Computed values

Q: What does PBEsol on r2SCAN+rVV10 geometries give for a freestanding HfO2 membrane with (001) faces and 6 cation layers, derived from the polar oIII polymorph (Pca2_1) (polar c axis, 1×2 cell, 2 OH⁻ on the P+ face and 2 H⁺ on the P− face, 1 Mg_Hf + 1 V_O per 52 Å² cell, Mg in the outermost cation layer of the P+ face) (remark: not checked against measurements)?
A: The solution energy (taking up rock-salt MgO and giving off monoclinic HfO2) is 0.298 eV per Mg.